First-principles data

(ClO2)GeF5 (space group C2221); r2SCAN+rVV10; electron mass (along c) 11 m_e; electron mass (along a) 13 m_e
K1 Na1 O4 Se1 (space group I-4); DFT (r2SCAN); electron mass (in the ab plane) 0.64 m_e; electron mass (along c) 0.62 m_e
S3 Ti1 (space group P2_1/m); r2SCAN+rVV10; electron mass (along b) 0.42 m_e; electron mass (at 10° from a) 1.5 m_e; electron mass (at 10° from the normal to the ab plane) 3.1 m_e
C16H16N2O2 (space group P-1); r2SCAN+rVV10; electron mass (at 3° from b) 0.72 m_e; electron mass (at 11° from [10−1]) 11 m_e; electron mass (at 28° from [111]) 17 m_e
Be1 H4 Ra1 (space group Ama2); DFT (r2SCAN); electron mass (along a) 0.50 m_e; electron mass (along b) 0.58 m_e; electron mass (along c) 0.65 m_e
Cl1 Eu1 Mo1 O4 (space group P-1); DFT (r2SCAN); electron mass (at 10° from [111]) 13 m_e; electron mass (at 4° from [01−1]) 29 m_e; electron mass (at 15° from the normal to the bc plane) 33 m_e
RbYZnCl6 (space group P-31c); r2SCAN+rVV10; electron mass (in the ab plane) 1.1 m_e
C14H10F2O4S2 (space group P-1); r2SCAN+rVV10; electron mass (at 8° from a) 5.8 m_e; electron mass (at 20° from b) 24 m_e; electron mass (at 10° from the normal to the ab plane) 46 m_e